Calculated properties

polar orthorhombic (space group No. 29) Hf0.5Zr0.5O2 co-substituted with Al (6.25% of cation sites) and Sc (6.25% of cation sites) plus compensating O-site vacancies (3.12% of O sites) (cell and ions relaxed to zero stress, single Hf14Zr14Al2Sc2O62 SQS cell) was studied in r2SCAN+rVV10 (remark: a more distorted form of the stress-free polar phase is lower), where its volume per cation equals 33.06 Å3 and its mean polar displacement of the anions from their fluorite sites equals 0.246 Å.

Within r2SCAN+rVV10, polar orthorhombic (Pca21) HfO2 with La on 6.25% of the cation sites and W on 3.12% of the cation sites (stress-free, one quasi-random Hf29La2WO64 cell, lowest unconstrained path found for polarization reversal in 32 formula units) is found to have a volume per cation site (TS) of 33.97 Å3 and a calculated bandgap (at the transition state) of 3.27 eV.